Simulation summary

Crystal, Symmetry, Functional, Perceptual lightness L*, a* value, CIE b*, CIELAB chroma
MgTa₃B₈, P6/mmm, r²SCAN, 78, 8, 4, 9
Ta₃RuRh₂, Imma, r²SCAN, 79, -3, -2, 4